DFT results

compound, symmetry, method, result
cadmium cyanamide, #166, r²SCAN, density 4.79 g/cm³; energy above competing phases -13 meV/atom; cohesive energy 4.59 eV/atom
strontium titanium tin oxide (Sr2TiSnO6), #225, r²SCANh, volume 12.5 Å³/atom